GLLB-SC gives AsNO [Cc] (on the lattice of PNO) a CBM effective mass of 0.49 m0. DFT-r2SCAN gives X2-yttrium monosilicate [C2/c] (ε<sub>biax</sub> = +0.5% in the (010) plane) a CBM effective mass of 0.59 m0. DFT-r2SCAN predicts that tetragonal potassium monoxide (K<sub>2</sub>O) [P4<sub>2</sub>/mnm] has a CBM effective mass of 0.42 m0. rev-vdW-DF2 predicts that C10HgMn2O10 [P-1] has a CBM effective mass of 2.62 m0. mTASK predicts that orthorhombic CsO<sub>2</sub>Cl [Cmcm] (ε<sub>biax</sub> = +1.5% in the (100) plane) (remark: doubtful: the result may have an error that comes from the set-up or the analysis) has a CBM effective mass of 1.26 m0. DFT-r2SCAN gives rhombohedral ordered Mg<sub>0.5</sub>Hg<sub>0.5</sub>S<sub>0.25</sub>Se<sub>0.75</sub> [R3m] a CBM effective mass of 0.07 m0. DFT-PBEsol gives orthorhombic NaB<sub>6</sub>C [Amm2] (under biaxial strain of +3% in the (001) plane, other dimensions fixed) a CBM effective mass of 0.36 m0. TASK predicts that trigonal ordered Pb<sub>2</sub>SnS<sub>0.5</sub>Te<sub>2.5</sub> [P3m1] (remark: doubtful) has a CBM effective mass of 0.28 m0.